First-principles data

crystal & system & method & remark & result \\
\hline
amorphous multicomponent oxide with In, Ga and Zn cations in a mole ratio of 1:2:1 & O vacancy holding one H (charge 0; as H on metal; the missing O was bonded to 1 In and 2 Ga; nearest metals Ga at 1.9 Å, In at 2.1 Å, Ga at 2.6 Å, Zn at 2.7 Å and In at 3.3 Å) & LAK on r2SCAN geometries & not checked against measurements; a learned potential made the glass; this form is never the stable one in HSE06 & standard deviation of the full EPR spectrum due to In, Ga and H hyperfine splittings 218.8 mT; second-moment width √M$_{2}$ of the full In, Ga and H ESR hyperfine envelope omitting the nucleus with the largest share of M$_{2}$ 25.1 mT; spin participation ratio (as a fraction of a cell of about 170 atoms) 0.044 \\
amorphous Ga-Zn oxide (Ga:Zn = 1:1) & O vacancy holding one H (charge 0; as H on metal; the missing O was bonded to 2 Ga and 1 Zn; nearest metals Zn at 1.8 Å, Ga at 1.9 Å, Zn at 2.5 Å, Ga at 2.8 Å and Ga at 3.3 Å) & LAK on r2SCAN geometries & not checked against measurements; a learned potential made the glass; this form is never the stable one in HSE06 & standard deviation of the full EPR spectrum due to In, Ga and H hyperfine splittings 110.3 mT; second-moment width √M$_{2}$ of the full In, Ga and H ESR hyperfine envelope omitting the nucleus with the largest share of M$_{2}$ 1.4 mT; spin participation ratio (as a fraction of a cell of about 160 atoms) 0.034 \\
amorphous multicomponent oxide with In, Ga and Zn cations in a mole ratio of 1:3:2 & O vacancy (charge +1; the missing O was bonded to 1 In and 2 Ga; nearest metals Ga at 1.8 Å, Ga at 1.9 Å, In at 2.7 Å, Zn at 3.4 Å and In at 3.5 Å) & DFT (r2SCAN) & not checked against measurements; a learned potential made the glass; this form is never the stable one in HSE06 & standard deviation of the full EPR spectrum due to In, Ga and H hyperfine splittings 46.5 mT; second-moment width √M$_{2}$ of the full In, Ga and H ESR hyperfine envelope omitting the nucleus with the largest share of M$_{2}$ 32.8 mT; spin participation ratio (as a fraction of a cell of about 170 atoms) 0.053 \\
amorphous In-Zn oxide (In:Zn = 2:1) & O vacancy (charge +1; the missing O was bonded to 4 In; nearest metals In at 2.0 Å, In at 2.3 Å, In at 2.4 Å, In at 2.8 Å and Zn at 3.7 Å) & DFT (r2SCAN) & not checked against measurements; a learned potential made the glass; the structure isn't a minimum in HSE06; it may ionize in a larger cell; this form is never the stable one in HSE06 & standard deviation of the full EPR spectrum due to In, Ga and H hyperfine splittings 399.2 mT; second-moment width √M$_{2}$ of the full In, Ga and H ESR hyperfine envelope omitting the nucleus with the largest share of M$_{2}$ 18.7 mT; spin participation ratio (as a fraction of a cell of about 170 atoms) 0.040 \\
low-density amorphous InGaZnO$_{4}$ (4.75 g/cm³) & O vacancy holding two H (charge +1; as two H on metals; the missing O was bonded to 2 In and 1 Ga; nearest metals Ga at 1.7 Å, In at 2.0 Å, In at 2.4 Å, Ga at 3.3 Å and Zn at 3.9 Å) & LAK on r2SCAN geometries & not checked against measurements; a learned potential made the glass; the structure isn't a minimum in HSE06; this form is never the stable one in HSE06 & standard deviation of the full EPR spectrum due to In, Ga and H hyperfine splittings 29.0 mT; second-moment width √M$_{2}$ of the full In, Ga and H ESR hyperfine envelope omitting the nucleus with the largest share of M$_{2}$ 21.5 mT; spin participation ratio (as a fraction of a cell of about 170 atoms) 0.023 \\
a-In-Ga-O (cation ratio In:Ga = 1:2) & O vacancy (charge +1; the missing O was bonded to 2 In and 2 Ga; nearest metals Ga at 1.8 Å, In at 2.1 Å, In at 2.2 Å, Ga at 2.5 Å and Ga at 3.8 Å) & DFT (r2SCAN) & not checked against measurements; a learned potential made the glass; this form is never the stable one in HSE06 & standard deviation of the full EPR spectrum due to In, Ga and H hyperfine splittings 68.1 mT; second-moment width √M$_{2}$ of the full In, Ga and H ESR hyperfine envelope omitting the nucleus with the largest share of M$_{2}$ 32.5 mT; spin participation ratio (as a fraction of a cell of about 180 atoms) 0.043 \\
a-Ga-Zn-O (cation ratio Ga:Zn = 2:1) & O vacancy (charge +1; the missing O was bonded to 2 Ga and 1 Zn; nearest metals Ga at 1.4 Å, Ga at 1.8 Å, Zn at 2.6 Å, Ga at 3.5 Å and Zn at 3.6 Å) & LAK on r2SCAN geometries & not checked against measurements; a learned potential made the glass; this form is never the stable one in HSE06 & standard deviation of the full EPR spectrum due to In, Ga and H hyperfine splittings 52.3 mT; second-moment width √M$_{2}$ of the full In, Ga and H ESR hyperfine envelope omitting the nucleus with the largest share of M$_{2}$ 35.5 mT; spin participation ratio (as a fraction of a cell of about 170 atoms) 0.049 \\
a-In-Zn-O (cation ratio In:Zn = 1:2) & O vacancy (charge +1) & LAK on r2SCAN geometries & not checked against measurements; a learned potential made the glass; such forms are almost never the stable ones; most sites may ionize in a larger cell; some sites aren't minima in HSE06 & mean overall electron spin resonance rms line width due to In, Ga and H hyperfine structure across 17 sites 182.1 mT; rms width of the whole ESR spectrum from In, Ga and H hyperfine splittings (smallest of 17 sites) 12.3 mT; SD of the complete ESR hyperfine pattern from In, Ga and H (maximum of 17 sites) 377.9 mT; 1σ spread over 17 sites in the rms width of the full EPR spectrum due to In, Ga and H hyperfine splittings 104.1 mT \\
a-Ga-Zn-O (cation ratio Ga:Zn = 1:5) & O vacancy (charge +1; the missing O was bonded to 1 Ga and 3 Zn; nearest metals Ga at 1.8 Å, Zn at 2.3 Å, Zn at 2.3 Å, Zn at 2.4 Å and Zn at 3.5 Å) & HSE06 on r2SCAN geometries & not checked against measurements; a learned potential made the glass; this form is never the stable one in HSE06 & standard deviation of the full EPR spectrum due to In, Ga and H hyperfine splittings 69.1 mT; second-moment width √M$_{2}$ of the full In, Ga and H ESR hyperfine envelope omitting the nucleus with the largest share of M$_{2}$ 0.8 mT; spin participation ratio (as a fraction of a cell of about 150 atoms) 0.037 \\
amorphous In-Zn oxide (In:Zn = 1:5) & O vacancy (charge +1; the missing O was bonded to 1 In and 3 Zn; nearest metals Zn at 1.7 Å, Zn at 2.3 Å, Zn at 2.4 Å, In at 2.6 Å and Zn at 3.3 Å) & HSE06 on r2SCAN geometries & not checked against measurements; a learned potential made the glass; this form is never the stable one in HSE06 & standard deviation of the full EPR spectrum due to In, Ga and H hyperfine splittings 10.9 mT; second-moment width √M$_{2}$ of the full In, Ga and H ESR hyperfine envelope omitting the nucleus with the largest share of M$_{2}$ 5.8 mT; spin participation ratio (as a fraction of a cell of about 150 atoms) 0.049 \\
amorphous multicomponent oxide with In, Ga and Zn cations in a mole ratio of 1:3:6 & interstitial H (charge 0; as H on metal; nearest metals Zn at 1.8 Å, Zn at 2.4 Å, Ga at 2.7 Å, Ga at 2.8 Å and In at 3.3 Å) & DFT (r2SCAN) & not checked against measurements; a learned potential made the glass; the structure isn't a minimum in HSE06; this form is never the stable one in HSE06 & standard deviation of the full EPR spectrum due to In, Ga and H hyperfine splittings 18.6 mT; second-moment width √M$_{2}$ of the full In, Ga and H ESR hyperfine envelope omitting the nucleus with the largest share of M$_{2}$ 1.5 mT; spin participation ratio (as a fraction of a cell of about 150 atoms) 0.030 \\
amorphous In-Ga-Zn oxide (In:Ga:Zn = 2:1:3) & O vacancy (charge +1; the missing O was bonded to 1 In and 2 Zn; nearest metals Zn at 1.5 Å, In at 2.0 Å, Zn at 2.6 Å, Zn at 3.3 Å and Zn at 3.4 Å) & LAK on r2SCAN geometries & not checked against measurements; a learned potential made the glass; it may ionize in a larger cell; this form is never the stable one in HSE06 & standard deviation of the full EPR spectrum due to In, Ga and H hyperfine splittings 211.9 mT; second-moment width √M$_{2}$ of the full In, Ga and H ESR hyperfine envelope omitting the nucleus with the largest share of M$_{2}$ 15.0 mT; spin participation ratio (as a fraction of a cell of about 160 atoms) 0.054 \\
a-Ga-Zn-O (cation ratio Ga:Zn = 5:1) & O vacancy holding one H (charge 0; as H on metal; the missing O was bonded to 3 Ga; nearest metals Ga at 1.9 Å, Ga at 1.9 Å, Ga at 2.0 Å, Ga at 3.6 Å and Zn at 3.7 Å) & HSE06 on r2SCAN geometries & not checked against measurements; a learned potential made the glass; this form is never the stable one in HSE06 & standard deviation of the full EPR spectrum due to In, Ga and H hyperfine splittings 69.8 mT; second-moment width √M$_{2}$ of the full In, Ga and H ESR hyperfine envelope omitting the nucleus with the largest share of M$_{2}$ 48.3 mT; spin participation ratio (as a fraction of a cell of about 170 atoms) 0.038 \\
amorphous multicomponent oxide with In, Ga and Zn cations in a mole ratio of 4:2:3 & O vacancy (charge +1; the missing O was bonded to 1 In, 1 Ga and 1 Zn; nearest metals Ga at 1.7 Å, In at 2.3 Å, Zn at 2.4 Å, In at 2.9 Å and Zn at 3.2 Å) & DFT (r2SCAN) & not checked against measurements; a learned potential made the glass; it may ionize in a larger cell; this form is never the stable one in HSE06 & standard deviation of the full EPR spectrum due to In, Ga and H hyperfine splittings 75.5 mT; second-moment width √M$_{2}$ of the full In, Ga and H ESR hyperfine envelope omitting the nucleus with the largest share of M$_{2}$ 32.5 mT; spin participation ratio (as a fraction of a cell of about 170 atoms) 0.046 \\
a-In-Ga-O (cation ratio In:Ga = 1:5) & interstitial H (charge 0; as H on metal; nearest metals Ga at 2.1 Å, Ga at 2.1 Å, Ga at 2.6 Å, Ga at 3.0 Å and Ga at 3.1 Å) & HSE06 on r2SCAN geometries & not checked against measurements; a learned potential made the glass; this form is never the stable one in HSE06 & standard deviation of the full EPR spectrum due to In, Ga and H hyperfine splittings 22.9 mT; second-moment width √M$_{2}$ of the full In, Ga and H ESR hyperfine envelope omitting the nucleus with the largest share of M$_{2}$ 7.3 mT; spin participation ratio (as a fraction of a cell of about 180 atoms) 0.020 \\
amorphous multicomponent oxide with In, Ga and Zn cations in a mole ratio of 1:1:4 & interstitial H (charge 0; as H on metal; nearest metals Zn at 1.8 Å, Zn at 2.1 Å, Ga at 2.4 Å, Zn at 2.4 Å and Zn at 2.9 Å) & DFT (r2SCAN) & not checked against measurements; a learned potential made the glass; this form is never the stable one in HSE06 & standard deviation of the full EPR spectrum due to In, Ga and H hyperfine splittings 17.9 mT; second-moment width √M$_{2}$ of the full In, Ga and H ESR hyperfine envelope omitting the nucleus with the largest share of M$_{2}$ 3.8 mT; spin participation ratio (as a fraction of a cell of about 160 atoms) 0.040 \\
amorphous Ga-Zn oxide (Ga:Zn = 1:2) & O vacancy holding one H (charge 0; as H on metal; the missing O was bonded to 1 Ga and 2 Zn; nearest metals Ga at 1.8 Å, Zn at 1.9 Å, Zn at 2.1 Å, Zn at 3.0 Å and Ga at 3.4 Å) & HSE06 on r2SCAN geometries & not checked against measurements; a learned potential made the glass; this form is never the stable one in HSE06 & standard deviation of the full EPR spectrum due to In, Ga and H hyperfine splittings 1.6 mT; second-moment width √M$_{2}$ of the full In, Ga and H ESR hyperfine envelope omitting the nucleus with the largest share of M$_{2}$ 1.2 mT; spin participation ratio (as a fraction of a cell of about 160 atoms) 0.036 \\
glassy Ga$_{2}$O$_{3}$ & O vacancy holding one H (charge 0; as H on metal; the missing O was bonded to 3 Ga; nearest metals Ga at 1.8 Å, Ga at 2.0 Å, Ga at 2.2 Å, Ga at 3.2 Å and Ga at 3.3 Å) & LAK on r2SCAN geometries & not checked against measurements; a learned potential made the glass; this form is never the stable one in HSE06 & standard deviation of the full EPR spectrum due to In, Ga and H hyperfine splittings 194.1 mT; second-moment width √M$_{2}$ of the full In, Ga and H ESR hyperfine envelope omitting the nucleus with the largest share of M$_{2}$ 18.3 mT; spin participation ratio (as a fraction of a cell of about 180 atoms) 0.020 \\
a-In-Ga-O (cation ratio In:Ga = 1:1) & O vacancy (charge +1; the missing O was bonded to 2 In and 1 Ga; nearest metals Ga at 1.7 Å, In at 1.9 Å, In at 2.7 Å, Ga at 3.1 Å and Ga at 3.3 Å) & DFT (r2SCAN) & not checked against measurements; a learned potential made the glass; this form is never the stable one in HSE06 & standard deviation of the full EPR spectrum due to In, Ga and H hyperfine splittings 168.9 mT; second-moment width √M$_{2}$ of the full In, Ga and H ESR hyperfine envelope omitting the nucleus with the largest share of M$_{2}$ 48.0 mT; spin participation ratio (as a fraction of a cell of about 180 atoms) 0.043 \\
amorphous multicomponent oxide with In, Ga and Zn cations in a mole ratio of 1:4:1 & O vacancy (charge +1; the missing O was bonded to 3 In and 1 Ga; nearest metals Ga at 1.9 Å, In at 2.3 Å, In at 2.6 Å, In at 2.6 Å and Ga at 3.2 Å) & LAK on r2SCAN geometries & not checked against measurements; a learned potential made the glass; this form is never the stable one in HSE06 & standard deviation of the full EPR spectrum due to In, Ga and H hyperfine splittings 90.6 mT; second-moment width √M$_{2}$ of the full In, Ga and H ESR hyperfine envelope omitting the nucleus with the largest share of M$_{2}$ 62.9 mT; spin participation ratio (as a fraction of a cell of about 170 atoms) 0.059 \\
amorphous In-Zn oxide (In:Zn = 1:3) & O vacancy (charge +1; the missing O was bonded to 2 In and 2 Zn; nearest metals In at 1.8 Å, Zn at 2.3 Å, In at 2.6 Å, Zn at 3.2 Å and Zn at 3.3 Å) & DFT (r2SCAN) & not checked against measurements; a learned potential made the glass; it may ionize in a larger cell; this form is never the stable one in HSE06 & standard deviation of the full EPR spectrum due to In, Ga and H hyperfine splittings 410.9 mT; second-moment width √M$_{2}$ of the full In, Ga and H ESR hyperfine envelope omitting the nucleus with the largest share of M$_{2}$ 17.2 mT; spin participation ratio (as a fraction of a cell of about 150 atoms) 0.051 \\
amorphous multicomponent oxide with In, Ga and Zn cations in a mole ratio of 3:1:2 & O vacancy (charge +1; the missing O was bonded to 2 In, 1 Ga and 1 Zn; nearest metals Ga at 1.8 Å, In at 2.2 Å, In at 2.6 Å, Zn at 2.7 Å and Ga at 3.7 Å) & LAK on r2SCAN geometries & not checked against measurements; a learned potential made the glass; it may ionize in a larger cell; this form is never the stable one in HSE06 & standard deviation of the full EPR spectrum due to In, Ga and H hyperfine splittings 110.4 mT; second-moment width √M$_{2}$ of the full In, Ga and H ESR hyperfine envelope omitting the nucleus with the largest share of M$_{2}$ 16.3 mT; spin participation ratio (as a fraction of a cell of about 170 atoms) 0.031 \\
amorphous In-Ga-Zn oxide (In:Ga:Zn = 2:1:2) & O vacancy holding one H (charge 0; as H on metal; the missing O was bonded to 2 In and 2 Zn; nearest metals Zn at 1.9 Å, In at 2.1 Å, In at 2.3 Å, Zn at 2.4 Å and Ga at 2.7 Å) & LAK on r2SCAN geometries & not checked against measurements; a learned potential made the glass; it may ionize in a larger cell; this form is never the stable one in HSE06 & standard deviation of the full EPR spectrum due to In, Ga and H hyperfine splittings 106.0 mT; second-moment width √M$_{2}$ of the full In, Ga and H ESR hyperfine envelope omitting the nucleus with the largest share of M$_{2}$ 11.4 mT; spin participation ratio (as a fraction of a cell of about 160 atoms) 0.039 \\
amorphous multicomponent oxide with In, Ga and Zn cations in a mole ratio of 1:1:2 & O vacancy (charge +1; the missing O was bonded to 1 In, 1 Ga and 2 Zn; nearest metals Zn at 1.9 Å, Zn at 1.9 Å, In at 2.2 Å, Ga at 2.9 Å and Ga at 3.6 Å) & LAK on r2SCAN geometries & not checked against measurements; a learned potential made the glass; it may ionize in a larger cell; this form is never the stable one in HSE06 & standard deviation of the full EPR spectrum due to In, Ga and H hyperfine splittings 17.8 mT; second-moment width √M$_{2}$ of the full In, Ga and H ESR hyperfine envelope omitting the nucleus with the largest share of M$_{2}$ 13.2 mT; spin participation ratio (as a fraction of a cell of about 160 atoms) 0.070 \\